DFT results

Formula & Symmetry & Case & Method & Bulk modulus [GPa] \\
\hline
rhombohedral MgTl$_{2}$S$_{4}$ & R$\bar{3}$m & - & rVV10 & 37 \\
KNa2Bi & Fm-3m & on the lattice of KNa2Sb & PBEsol+D3(BJ) & 26 \\
tetragonal HfRu$_{2}$Ge & P4/mmm & - & PET-OMAD-S (machine-learned potential) & 218 \\
orthorhombic Co$_{5}$Ga & Cmmm & - & DFT (PBEsol) & 214 \\
cubic TiAuGa & F$\bar{4}$3m & - & HSE06 hybrid DFT & 134 \\
tetragonal MgAg$_{2}$SnS$_{4}$ & I$\bar{4}$ & - & r2SCAN meta-GGA & 57 \\
monoclinic KAgAu$_{2}$Se$_{2}$ & C2/m & - & DFT (PBEsol) & 17 \\
NiW3B4 & Cm & - & DFT (PBEsol) & 308 \\